[r2SCAN+rVV10] one Pb adatom on a free-standing one-layer h-BN sheet with a single B vacancy whose 3 rim atoms are O in place of the host atoms, at the transition state for crossing the sheet: nearest-neighbor Pb–B distance = 2.48 Å, E_def(sheet) = 8.58 eV